## RbNa2Ag3As2 (R-3m)
r²SCAN+rVV10 results
electrons per atom (filled shells, As 4p): 4.4
band centre from the valence band top (filled shells, As 4p): -1.92 eV

## As$_{2}$CaIn$_{2}$ (P6$_{3}$/mmc)
r²SCAN+rVV10 results
electrons per atom (filled shells, In 5s): 1.1
band centre from the valence band top (filled shells, In 5s): -6.31 eV
electrons per atom (filled shells, In 5p): 1.8
electrons per atom (filled shells, As 4s): 1.6
band centre from the valence band top (filled shells, As 4s): -11.27 eV
electrons per atom (filled shells, As 4p): 4.2

## B$_{2}$Ru$_{5}$SnY$_{2}$ (P4/mbm)
DFT (r2SCAN) results
electrons per atom (filled shells, Sn 5p): 2.7
band centre from the Fermi level (filled shells, Sn 5p): -3.42 eV
electrons per atom (filled shells, B 2p): 2.4
band centre from the Fermi level (filled shells, B 2p): -3.56 eV

## Cu$_{2}$In$_{3}$Y (P6/mmm)
DFT (r2SCAN) results
electrons per atom (filled shells, Y 4d): 2.1
band centre from the Fermi level (filled shells, Y 4d): -2.07 eV
electrons per atom (filled shells, Cu 3d): 9.7
band centre from the Fermi level (filled shells, Cu 3d): -3.66 eV
electrons per atom (filled shells, In 5s): 1.0
band centre from the Fermi level (filled shells, In 5s): -6.71 eV